Calculated properties

compound	functional	r_max of interstitial sites (site centre to nearest nucleus) [Å]
Σ27 (552)[1-10] symmetric tilt grain boundary in fcc Ir	DFT (r2SCAN)	2.09
[1-10] symmetric tilt boundary Σ11(113) in BCC tungsten	DFT (r2SCAN)	2.25